Simulation summary

r2SCAN meta-GGA predicts that an In atom (bonded to 5 O; 3.98 Å from the defect) at an O vacancy (charge 0; the missing O was bonded to 1 In and 3 Zn; nearest metals In at 1.9 Å, Zn at 2.0 Å, Zn at 2.3 Å, Zn at 2.4 Å and In at 2.9 Å) in amorphous indium zinc oxide with an atomic In:Zn ratio of 1:1 (remark: such values missed their lab check, which had only other elements; a learned potential made the glass; it may ionize in a larger cell; the sign means little, as η is near 1) has a nuclear quadrupole interaction constant C_Q(¹¹⁵In) of -135 MHz and an EFG asymmetry parameter η of 0.95. LAK on r²SCAN geometries predicts that an In atom (bonded to 5 O; to 6 O without the defect; 2.50 Å from the defect) at an O vacancy (charge 0; the missing O was bonded to 1 In and 3 Zn; nearest metals Zn at 1.7 Å, Zn at 1.7 Å, Zn at 1.7 Å, In at 2.5 Å and In at 3.4 Å) in amorphous indium zinc oxide with an atomic In:Zn ratio of 1:5 (remark: such values missed their lab check, which had only other elements; a learned potential made the glass) has a nuclear quadrupole interaction constant C_Q(¹¹⁵In) of -192 MHz. LAK on r²SCAN geometries predicts that an In atom (bonded to 5 O and 1 H; to 6 O without the defect; 2.04 Å from the defect) at an O vacancy holding one H (charge +1; as H on metal; the missing O was bonded to 4 In; nearest metals In at 2.1 Å, In at 2.2 Å, In at 2.4 Å, In at 2.7 Å and Zn at 3.0 Å) in amorphous oxide with a metal composition of In:Ga:Zn = 2:1:3 (remark: such values missed their lab check, which had only other elements; a learned potential made the glass) has a nuclear quadrupole interaction constant C_Q(¹¹⁵In) of -231 MHz. LAK on r²SCAN geometries predicts that an In atom (bonded to 5 O at 2.07 to 2.34 Å) in amorphous indium gallium oxide with an atomic In:Ga ratio of 2:1 (non-defective cell, melt-quench realization 6) (remark: such values missed their lab check, which had only other elements; a learned potential made the glass) has a nuclear quadrupole interaction constant C_Q(¹¹⁵In) of -129 MHz. HSE06 on r²SCAN geometries gives an In atom (bonded to 6 O; 3.90 Å from the defect) at an O vacancy holding one H (charge +1; as H on metal; the missing O was bonded to 4 In; nearest metals In at 1.9 Å, In at 2.3 Å, In at 2.6 Å, In at 2.8 Å and In at 3.3 Å) in amorphous In-Ga oxide (In:Ga = 3:1) (remark: such values missed their lab check, which had only other elements; a learned potential made the glass) a nuclear quadrupole interaction constant C_Q(¹¹⁵In) of -310 MHz. r²SCAN with semicore states predicts that an In atom (bonded to 5 O at 2.04 to 2.12 Å) in amorphous oxide with a metal composition of In:Ga:Zn = 2:1:2 (non-defective cell, melt-quench realization 6) (remark: such values missed their lab check, which had only other elements; a learned potential made the glass) has a nuclear quadrupole interaction constant C_Q(¹¹⁵In) of 250 MHz. LAK on r²SCAN geometries predicts that an In atom (bonded to 5 O; 2.66 Å from the defect) at interstitial H (charge +1; as a hydroxyl; nearest metals In at 2.5 Å, In at 2.6 Å, In at 2.7 Å, In at 2.8 Å and In at 2.9 Å) in a-In2O3 (remark: such values missed their lab check, which had only other elements; a learned potential made the glass; the sign means little, as η is near 1) has a nuclear quadrupole interaction constant C_Q(¹¹⁵In) of -182 MHz. LAK on r²SCAN geometries gives an In atom (bonded to 5 O at 2.09 to 2.26 Å) in amorphous oxide with a metal composition of In:Ga:Zn = 5:1:6 (non-defective cell, melt-quench realization 7) (remark: such values missed their lab check, which had only other elements; a learned potential made the glass; the sign means little, as η is near 1) a nuclear quadrupole interaction constant C_Q(¹¹⁵In) of 252 MHz. r²SCAN with semicore states predicts that an In atom (bonded to 6 O at 2.10 to 2.32 Å) in amorphous In-Zn oxide (In:Zn = 2:1) (defect-free, quenched sample 7) (remark: such values missed their lab check, which had only other elements; a learned potential made the glass; the sign means little, as η is near 1) has a nuclear quadrupole interaction constant C_Q(¹¹⁵In) of 175 MHz. LAK on r²SCAN geometries gives an In atom (bonded to 6 O; 3.91 Å from the defect) at an O vacancy holding one H (charge -1; as H on metal; the missing O was bonded to 3 In; nearest metals In at 1.8 Å, In at 2.1 Å, In at 2.4 Å, In at 3.4 Å and In at 3.6 Å) in amorphous indium zinc oxide with an atomic In:Zn ratio of 5:1 (remark: such values missed their lab check, which had only other elements; a learned potential made the glass; it may ionize in a larger cell; metals trap two of the electrons, and in HSE06 such forms are almost never as stable as charge +1; the sign means little, as η is near 1) a nuclear quadrupole interaction constant C_Q(¹¹⁵In) of -152 MHz. LAK on r²SCAN geometries gives an In atom (bonded to 6 O; 3.16 Å from the defect) at interstitial H (charge -1; as H on metal; nearest metals Ga at 1.6 Å, Zn at 1.8 Å, Ga at 3.1 Å, In at 3.2 Å and Ga at 3.3 Å) in amorphous oxide with a metal composition of In:Ga:Zn = 1:3:2 (remark: such values missed their lab check, which had only other elements; a learned potential made the glass; usually not the lowest form at this charge) a nuclear quadrupole interaction constant C_Q(¹¹⁵In) of -350 MHz. r2SCAN meta-GGA gives an In atom (bonded to 6 O; 3.21 Å from the defect) at interstitial H (charge -1; as a hydroxyl; nearest metals Ga at 2.5 Å, In at 2.7 Å, In at 2.8 Å, In at 3.2 Å and Ga at 3.2 Å) in amorphous In-Ga-Zn oxide (In:Ga:Zn = 1:4:1) (remark: such values missed their lab check, which had only other elements; a learned potential made the glass; metals trap two of the electrons, and in HSE06 such forms are almost never as stable as charge +1) a nuclear quadrupole interaction constant C_Q(¹¹⁵In) of 217 MHz and an EFG asymmetry parameter η of 0.58. HSE06 on r²SCAN geometries predicts that an In atom (bonded to 5 O; 3.59 Å from the defect) at an O vacancy (charge 0; the missing O was bonded to 1 In, 1 Ga and 2 Zn; nearest metals In at 1.7 Å, Zn at 1.9 Å, Zn at 2.2 Å, Ga at 2.6 Å and In at 3.6 Å) in amorphous oxide with a metal composition of In:Ga:Zn = 3:2:1 (remark: such values missed their lab check, which had only other elements; a learned potential made the glass; includes a lasting rearrangement of the glass) has a nuclear quadrupole interaction constant C_Q(¹¹⁵In) of -197 MHz. LAK on r²SCAN geometries predicts that an In atom (bonded to 6 O; 3.26 Å from the defect) at interstitial H (charge -1; as H on metal; nearest metals Zn at 1.6 Å, In at 1.8 Å, Zn at 2.4 Å, Zn at 2.9 Å and Zn at 3.1 Å) in amorphous indium zinc oxide with an atomic In:Zn ratio of 1:2 (remark: such values missed their lab check, which had only other elements; a learned potential made the glass; usually not the lowest form at this charge; the sign means little, as η is near 1) has a nuclear quadrupole interaction constant C_Q(¹¹⁵In) of 160 MHz. r2SCAN meta-GGA gives an In atom (with a share of the trapped electrons; neighbours O at 2.11, 2.14, 2.28, 2.29 and 2.47 Å; nearest metal Ga at 2.69 Å; 2.0 Å from the defect) at an O vacancy holding one H (charge -1; as H on metal; the missing O was bonded to 3 In and 1 Ga; nearest metals Ga at 1.7 Å, In at 2.0 Å, In at 2.4 Å, In at 2.7 Å and In at 2.9 Å) in amorphous indium gallium oxide with an atomic In:Ga ratio of 1:1 (remark: such values missed their lab check, which had only other elements; a learned potential made the glass; the structure isn't a minimum in HSE06; it may ionize in a larger cell; metals trap two of the electrons, and in HSE06 such forms are almost never as stable as charge +1) a nuclear quadrupole interaction constant C_Q(¹¹⁵In) of 299 MHz and an EFG asymmetry parameter η of 0.60. r2SCAN meta-GGA gives an In atom (bonded to 5 O; 2.51 Å from the defect) at two interstitial H from a split H2 (charge 0; as one H on metal and a hydroxyl; the metals nearest to either H are Zn at 1.7 Å, Zn at 2.0 Å, In at 2.5 Å, In at 2.6 Å and In at 2.6 Å) in amorphous oxide with a metal composition of In:Ga:Zn = 5:1:3 (remark: such values missed their lab check, which had only other elements; a learned potential made the glass; the sign means little, as η is near 1) a nuclear quadrupole interaction constant C_Q(¹¹⁵In) of 224 MHz and an EFG asymmetry parameter η of 0.90.